crystal  space group  method  calculated E_gap [eV]
MgZnGe2O6  C2/c  DFT-r2SCAN  3.1